First-principles data

crystal & space group & case & theory & result \\
\hline
hexagonal Ru & P6$_{3}$/mmc & complex of two manganese atoms replacing two ruthenium atoms, 96-site supercell, 5.05 Å apart, on lattice sites 5.06 Å apart, sharing 1 host neighbour, antiparallel moments & DFT (r2SCAN) & change in total relaxation volume on association of the two defects 0.0 Å³; maximum host-atom displacement 0.01 Å; partial charge on manganese from Bader analysis 0.69 e; d$_{min}$(Mn-Ru) 2.64 Å; off-centre shift of manganese relative to its lattice site 0.00 Å \\
orthorhombic NiSi & Pnma & defect complex of Ge_Si with off-centre O_Ni, MnP type structure, 96-site supercell, 2.95 Å apart, on lattice sites 2.26 Å apart, sharing no host neighbours, O beside 3 Si & DFT (r2SCAN) & change in total relaxation volume on association of the two defects -0.4 Å³; maximum host-atom displacement 0.31 Å; partial charge on germanium from Bader analysis 0.22 e; d$_{min}$(Ge-Ni) 2.40 Å; off-centre shift of germanium relative to its lattice site 0.17 Å; partial charge on oxygen from Bader analysis -1.73 e \\
RuAl & Pm-3m & Mn-Mn pair (Mn on Al's site), CsCl type structure, 108-site supercell, 4.23 Å apart, on lattice sites 4.22 Å apart, sharing 2 host neighbours, antiparallel moments & DFT (r2SCAN) & change in total relaxation volume on association of the two defects -0.1 Å³; maximum host-atom displacement 0.02 Å; partial charge on manganese from Bader analysis 0.71 e; d$_{min}$(Mn-Ru) 2.57 Å; off-centre shift of manganese relative to its lattice site 0.00 Å \\